DFT results

the reaction cyclo[CCCH(O)CCHCH]* → CCHCHCCCHO* on Mo(111) was studied in r2SCAN+rVV10//rev-vdW-DF2 (remark: not checked against measurements), where its reaction energy (each species adsorbed separately) equals -1.34 eV.
The reaction Hf(NMe2)4 → Hf(NMe2)3* + NMe2* (Hf(NMe2)4 = tetrakis(dimethylamido)hafnium) at a full inhibitor layer of trimethylamine (bound by NMe3 → C3H8N* + ½ H2; 3.2 per nm²), less one molecule per cell, on bare Ru(0001) slab (1.57 nm² supercell) was studied in optB88-vdW//r2SCAN+rVV10 (remark: not checked against measurements; the inhibitors move aside, over an unknown barrier), where its reaction energy (from the separated reactants to the adsorbed products) equals -0.45 eV.
The reaction O-H* + Si3H8 → O-SiH(SiH3)2* + H2 on methylated a-SiO₂ representing SiOCH, with surface densities of 2.8 nm⁻² for Si-CH₃ and 1.4 nm⁻² for OH (1.45 nm² supercell) was studied in ωB97M-V//r2SCAN+rVV10 (remark: not checked against measurements; one patch of a glass that a learned potential made; the slab may have a lower form), where its reaction energy (from the separated reactants to the adsorbed products) equals -1.08 eV, its reaction energy (from the separated reactants to the separated products) equals -1.02 eV and its desorption energy of the gaseous product equals 0.07 eV.